DFT results

TiPtSi (F-43m); GGA-PBEsol; static dielectric constant 23.0
SnSi3CGe3 (R3m); GGA-PBE; volume 20.2 A^3/atom